Calculated properties

| compound | case | method | remark | Si-O bond length (min) [Å] | maximum bond distance r_max(Si–O) [Å] |
|---|---|---|---|---|---|
| SiO₂ (amorphous, Si-CH₃ coverage 4.1 nm⁻²) | surface Si atom (bonded to 4 O; 2.2 Å below the adsorbate-free surface's top heavy atom) beside reacted ClF3 (split into ClF (with no bond to the surface), CH3F (with CH3 from the slab, with no bond to the surface) and F (on Si)), areal coverage of 0.69 per square nanometer | r2SCAN+rVV10 | one small patch, and a learned potential made the glass; other products may be lower | 1.60 | 1.64 |